crystal  symmetry  system  method  remark  result
hydroxylated α-cristobalite SiO2(101) (single silanols, 4.9 OH/nm²)  -  V atom (in ClH2NOV; bonded to O, N and Cl, and to O of the surface) of the adsorbed product of the step O-VOCl2* + NH3 → O-VOCl(NH2)* + HCl (earlier: VOCl3 binds at O-H and loses Cl as HCl), 0.61 nm⁻² coverage  PBEsol ΔSCF on r2SCAN+rVV10 geometries  its lab check passed, but had no case like this; its calibration, in a metal, may not carry over; the product may have lower forms; less sure, as electrons probably drifted into a level that the hole pulls down; less sure for a transition metal in a compound  V 2p3/2 binding energy (referenced to the vacuum level of the adsorbate-free surface, calibrated to one measured line) 522.68 eV
clean CaO(100)  -  reaction CaCl2(py)* + pyridine(g) → CaCl2(py)2* (py = pyridine) at a top Ca atom (originally bonded to 5 O), A = 1.37 nm² per surface cell  rev-vdW-DF2//r2SCAN+rVV10  not checked against measurements; a state may be metastable; crowded by its periodic images  ligand uptake energy (negative = exothermic) -0.07 eV
clean MgO(100)  -  C atom (in C5HF6O2; bonded to H and 2 C) of reacted hexafluoroacetylacetone (enol) (split into C5HF6O2 (on Mg) and H (on O)), 0.71 nm⁻² coverage  r2SCAN ΔSCF on r2SCAN+rVV10 geometries  its lab check passed, but had no case like this; other products may be lower; less sure, as electrons probably drifted into a level that the hole pulls down  C 1s binding energy (referenced to the vacuum level of the adsorbate-free surface, calibrated to one measured line) 289.49 eV
Ir  #225  self-supporting film (orientation (111), thickness 3.11 nm), 14 layers of atoms, upper face decorated with ordered fluorine adatoms at an areal density of 7.8 nm⁻²  RPBE on rescaled r2SCAN geometries  -  N(E_F) per atom of the conductor 1.09 states/(eV atom)
single selenium atom on a pristine suspended single-layer 1H-WS2 membrane  -  -  transition-state theory on rev-vdW-DF2 on r2SCAN+rVV10 geometries  not checked against measurements; bonds of the sheet break open; new bonds form within the sheet; the atom probably desorbs more easily than it passes; rough, by a factor of ten or more; no tunnelling  log10 k (k in s⁻¹) for crossing the sheet's penetration barrier at 25 °C, starting from the landing site -109.3; log10 k (k in s⁻¹) for crossing the sheet's penetration barrier at 400 °C, starting from the landing site -41.9
w-AlN  -  Y_Al-V_N, charge -1, spin 1, about Cs symmetry, nucleus: N with 4 Al at 1.91 to 1.95 Å and 1 Y at 2.89 Å, 2.89 Å from the atom with the most spin  HSE06  the ground state is unsure  net p-electron spin within the atom's projector augmented-wave sphere 0.026 electrons
O vacancy near the amorphous Al2O3/amorphous InGaZn4O7 interface  -  z = 0.4 Å into amorphous Al2O3, with z = 0 at interface 2  TASK  one site in one model; shallow levels aren't counted; the defect moves or rebonds away from this site; a lower state of another sort isn't counted; a lower structure may be missing  Fermi-level-independent charge state in the band gap of amorphous InGaZn4O7 2 e
the gas-phase abstraction Nb(N(CH3)2)5 + OH → Nb(CH3NCH2)(N(CH3)2)4 + H2O  -  -  ωB97X-D3(BJ)  -  reaction entropy ΔS_r (298 K, 1 bar) 37.8 J/(mol K); zero-point energy correction to the reaction enthalpy -2.6 kJ/mol
amorphous oxide of In and Zn in the atomic ratio 1:3  -  Zn atom (bonded to 4 O; to 5 O without the defect; 2.99 Å from the defect) at interstitial H (charge +1; as a hydroxyl; nearest metals Zn at 2.4 Å, In at 2.5 Å, Zn at 2.5 Å, In at 2.6 Å and Zn at 3.0 Å)  HSE06 on r2SCAN geometries  such values missed their lab check; a learned potential made the glass  ⁶⁷Zn quadrupolar coupling constant C_Q 23.5 MHz
niobium atom replacing platinum in a free-standing 1T-PtS2 monolayer  -  -  HSE06  such values missed their lab check  trap level E_t − E_v (+1/0) 1.20 eV; trap depth E_c − E_t (+1/0) 1.49 eV; Fermi-level position of the +1/0 charge-state transition, with the vacuum level as zero -5.82 eV
amorphous In-Zn oxide (In:Zn = 1:2)  -  O atom (of a hydroxyl; neighbours Zn at 2.09 Å (which has 5 O), In at 2.15 Å (5 O), In at 2.16 Å (5 O); H at 0.995 Å; 0.99 Å from the defect) at interstitial H (charge -1; as a hydroxyl; nearest metals Zn at 2.2 Å, Zn at 2.5 Å, Zn at 2.6 Å, In at 2.8 Å and In at 2.9 Å)  r2SCAN  such values missed their lab check; a learned potential made the glass; it may ionize in a larger cell; metals trap two of the electrons, and in HSE06 such forms are almost never as stable as charge +1  oxygen-17 quadrupolar coupling C_Q -5.07 MHz; EFG asymmetry parameter η 0.16
gas-phase abstraction Rh(EtCp)(cod) + H → Rh(cyclo[CH2CH2CHCHCH2CHCHCH])(EtCp) + H2  -  cod: 1,5-cyclooctadiene  ωB97X-D3(BJ)  -  ΔS‡ (298 K, 1 bar, doublet path, vs. separated reactants) -96.0 J/(mol K); ZPVE term in the enthalpy barrier for the doublet channel with respect to infinitely separated reactants -6.8 kJ/mol